NaNb6Te6Se2 (space group P-3) by r²SCAN+rVV10 -> modulus of rigidity 46 GPa, Young modulus 116 GPa
Ni3O4 (space group No. 65) by DFT-r2SCAN -> modulus of rigidity 86 GPa, Young modulus 220 GPa
Nb2B (space group I4/mcm) by DFT-r2SCAN -> modulus of rigidity 156 GPa, Young modulus 381 GPa
Na2ZnSnS4 (space group I-4) by DFT-r2SCAN -> modulus of rigidity 11 GPa, Young modulus 30 GPa
BaCd2P2 (space group No. 164) by DFT-r2SCAN -> modulus of rigidity 35 GPa, Young modulus 86 GPa
Ca4LaO(BO3)3 (space group No. 8) by DFT-r2SCAN -> modulus of rigidity 41 GPa, Young modulus 109 GPa
Mg16Co15SnGe16 (space group I-42m) by DFT-PBEsol -> modulus of rigidity 46 GPa, Young modulus 119 GPa
Ag2SiSe3 (space group No. 14) by DFT-r2SCAN -> modulus of rigidity 14 GPa, Young modulus 37 GPa